Formula & System & Functional & Total boron spin population [electrons] & Total beryllium spin population [electrons] & Total carbon spin population [electrons] & Total nitrogen spin population [electrons] \\
\hline
hexagonal BN & C–Be complex (C(N)–Be(B)), measured cell parameters, net charge +1, electron spin 1/2, defect symmetry close to Cs & HSE06 & 0.01 & 0.02 & -0.12 & 1.09 \\